Within r2SCAN, against HSE06's band edges, Te-site P (P_Te) in Te2O5 (P2_1) is found to have a donor level below the CBM of 1.44 eV, an acceptor ionisation energy (E_A − E_V) of 1.73 eV, a min(E_T − E_V, E_C − E_T) for the deepest defect level of 1.44 eV, a peak emission energy E_em of the defect of 0.53 eV and a classical capture barrier of 0.05 eV.